formula; symmetry; method; saturation magnetization [T]
SrMnNpO5; P-1; r2SCAN+U; 0.57